With r²SCAN, we obtain for the Ru2P/ZnO(10-10) interface an interface energy of 1.38 J/m^2.